Computed values

When TiV$_2$(110) [I4/mmm] (4.3 Å film) is calculated with PBEsol, the work function Φ is 4.50 eV.
We ran r2SCAN on the (001) surface of SiSn [Fmmm] (21.9 Å film, hydrogen-capped) and found that its work function Φ is 4.04 eV.